Calculated properties

pristine Pt(111), one impact of a neutral 6.8 eV Xe atom, impact at 45° to the surface normal on a slab at 0 K, incoming line at perpendicular distances of 0.88 and 1.29 Å from two uppermost Pt atoms, depth positive below the highest host atom and negative above by r2SCAN molecular dynamics (remark: one trajectory, not a mean) -> potential energy change at 119.5 fs 3.34 eV, potential energy change at 143 fs 1.89 eV, potential energy change at 202.8 fs 1.97 eV, potential energy change at 232.1 fs 2.20 eV, potential energy change at 261.4 fs 2.07 eV, potential energy change at 320.4 fs 1.48 eV
germanium-doped R3m InGaZnO4 with a dopant concentration of 1.4×10²¹ cm⁻³ (11.1% of the zinc sites), crystalline, Ga and Zn in distinct layers, ordered neutral dopants, lattice constants fixed at pristine r2SCAN values, SOC neglected by HSE06 on r2SCAN geometries (remark: not checked against measurements) -> electron–dopant scattering potential (rms matrix element × cell volume) for states 0.73 Å⁻¹ apart and 1.51 eV from the band edge 81 eV Å³
hydroxylated monoclinic HfO2(-111), with 2.3 terminal OH and 2.3 bridging OH per nm², O atom (in C9H17HfN2O3; bonded to 2 O) of the adsorbed product of the step O-Hf(C5H5)(NMe2)2* + O3 → O-Hf(NMe2)2(C5H5O3)* (earlier: HfCp(NMe2)3 binds at O-H and loses NMe2 as HNMe2), coverage 0.76 per nm² by PBEsol ΔSCF on r2SCAN+rVV10 geometries (remark: not checked against measurements; the product may have lower forms; less sure, as electrons probably drifted into a level that the hole pulls down) -> core-level O 1s binding-energy shift (relative to O bonded to 2 O in gaseous O3) -7.69 eV
TiO2:Pb (rutile, 2 Pb_Ti + 2 V_O in 8 f.u.), lowest-energy arrangement identified, zero stress, space group Cm (No. 8) by r2SCAN+rVV10 (remark: not checked against measurements; the rutile cell is probably only metastable; the rutile cell is partly reconstructed) -> ⟨Ti–X⟩ bond length 1.914 Å, minimum Ti bond distance d_min 1.765 Å, ECN of Ti 4.9, greatest distance of any Ti atom from its ideal site 0.49 Å, ⟨Pb–X⟩ bond length 2.385 Å, minimum Pb bond distance d_min 2.207 Å
interstitial O in amorphous In-Ga-Zn oxide (In:Ga:Zn = 2:3:1), at a site where it rests at charge 0 as a peroxide ion, with O bonded to Ga at 1.91 Å, In at 2.13 Å, and O bonded to Zn at 2.05 Å, In at 2.25 Å, In at 2.62 Å, Fermi level at the conduction band minimum, against ½O2 by HSE06 (remark: a learned potential made the glass; not checked against measurements, and a related check on crystals missed; a single hole may be bound too weakly; one site in one model) -> formation energy at charge -1 0.38 eV
monoclinic ZrO2 [P21/c], Se replacing O (SeO), lowest-energy configuration for each charge state by HSE06 (remark: the supercell may bias an open shell's anisotropy; not checked against measurements) -> dE_f/dε_∥ ((001) biaxial strain, tension positive, charge state -1, EF = E_VBM) -385 meV/%, slope of defect formation energy vs. tensile strain, uniaxial stress along [100], charge -1, Fermi level at the valence band edge -68 meV/%
AlN(10-10) surface terminated by one NH2 per top-layer Al and one H per top-layer N, reaction N-AlMe(OiPr)* + H → N-Al(OiPr)* + CH4 (ligand's removal by a hydrogen atom; following N-H* + AlMe2(OiPr) → N-AlMe(OiPr)* + CH4; the grafted Al is bonded to one N and one NH2 of the surface), lateral cell area of 0.93 nm² by transition-state theory on r2SCAN+rVV10 (remark: not checked against measurements) -> log10(k/s⁻¹) from the adsorbed state at 300 °C 4.8, log10(k/s⁻¹) from the adsorbed state at 400 °C 6.0
gas-phase dissociative ionization e⁻ + SiH2Me → SiH2 + CH3⁺ + 2 e⁻ by ωB97M-V//ωB97X-D3(BJ) (remark: not checked against measurements) -> 0 K thermochemical threshold energy 12.40 eV